Simulation summary

| formula | symmetry | method | elastic stiffness C44 [GPa] | elastic stiffness C55 [GPa] | elastic stiffness C66 [GPa] |
|---|---|---|---|---|---|
| WPt2 | Cmcm, #63 | r²SCAN | 24.0 | 135 | 152 |